## zircon-type VScO4
TPSS results
strong-absorption onset (α = 10 μm⁻¹): 3.730 eV
R(589 nm): 18.02 %
real refractive index (589 nm): 2.475
absorption index k at 589 nm: 0.000
real refractive index (193 nm): 2.619
absorption index k at 193 nm: 1.519

## tetragonal H4Pb2CuO4Br2 in P4mm, no. 99
GW (G₀W₀@r²SCAN) results
strong-absorption onset (α = 10 μm⁻¹): 6.200 eV
R(589 nm): 9.075 %
real refractive index (589 nm): 1.862
absorption index k at 589 nm: 0.000
real refractive index (193 nm): 2.299
absorption index k at 193 nm: 0.240

## perovskite ScYO3, +1% [100] uniaxial strain
DD-PBE0 results
strong-absorption onset (α = 10 μm⁻¹): 6.920 eV
R(589 nm): 10.88 %
real refractive index (589 nm): 1.984
absorption index k at 589 nm: 0.000
real refractive index (193 nm): 2.504
absorption index k at 193 nm: 0.000

## VAsO5 in P4/nmm, on the lattice of VPO5
rev-vdW-DF2 results
strong-absorption onset (α = 10 μm⁻¹): 2.768 eV
R(589 nm): 22.11 %
real refractive index (589 nm): 2.772
absorption index k at 589 nm: 0.082
real refractive index (193 nm): 1.914
absorption index k at 193 nm: 1.283

## hexagonal RaO in P63/mmc, no. 194
MS0 results
strong-absorption onset (α = 10 μm⁻¹): 3.972 eV
R(589 nm): 14.03 %
real refractive index (589 nm): 2.197
absorption index k at 589 nm: 0.000
real refractive index (193 nm): 2.217
absorption index k at 193 nm: 1.185

## monoclinic NbYPb2O6 in C2/m, no. 12
PBEsol results
strong-absorption onset (α = 10 μm⁻¹): 3.135 eV
R(589 nm): 24.11 %
real refractive index (589 nm): 2.930
absorption index k at 589 nm: 0.012
real refractive index (193 nm): 2.004
absorption index k at 193 nm: 1.786

## rhombohedral Al3InBP5 in R3m, no. 160, with the lattice vectors of InAl3BAs5
HSE06 results
strong-absorption onset (α = 10 μm⁻¹): 2.938 eV
R(589 nm): 26.58 %
real refractive index (589 nm): 3.124
absorption index k at 589 nm: 0.111
real refractive index (193 nm): 1.864
absorption index k at 193 nm: 2.921

## trigonal W2AlInO8 in P-3m1, no. 164
PBEsol0 results
strong-absorption onset (α = 10 μm⁻¹): 6.156 eV
R(589 nm): 8.982 %
real refractive index (589 nm): 1.856
absorption index k at 589 nm: 0.000
real refractive index (193 nm): 2.448
absorption index k at 193 nm: 0.579

## orthorhombic SeO2 in Pmc21, no. 26
r²SCAN+D3(BJ) results
strong-absorption onset (α = 10 μm⁻¹): 4.460 eV
R(589 nm): 13.64 %
real refractive index (589 nm): 2.171
absorption index k at 589 nm: 0.000
real refractive index (193 nm): 2.264
absorption index k at 193 nm: 1.367
lab value: SeO2 (P42/mbc): refractive index 1.76 (at 589 nm)

## monoclinic ZnSnPb2Te4 in Pm, no. 6
HSE06 results
strong-absorption onset (α = 10 μm⁻¹): 2.172 eV
R(589 nm): 36.52 %
real refractive index (589 nm): 4.020
absorption index k at 589 nm: 0.362
real refractive index (193 nm): 1.289
absorption index k at 193 nm: 1.847

## Pb2SnHf3O9 in Cmmm, on the lattice of Pb2SnTi3O9
HSE06 results
strong-absorption onset (α = 10 μm⁻¹): 4.063 eV
R(589 nm): 18.77 %
real refractive index (589 nm): 2.529
absorption index k at 589 nm: 0.000
real refractive index (193 nm): 2.597
absorption index k at 193 nm: 1.508

## cubic SiBr4 in I-43m, no. 217
r²SCAN+D3(BJ) results
strong-absorption onset (α = 10 μm⁻¹): 5.386 eV
R(589 nm): 7.657 %
real refractive index (589 nm): 1.765
absorption index k at 589 nm: 0.000
real refractive index (193 nm): 2.218
absorption index k at 193 nm: 0.590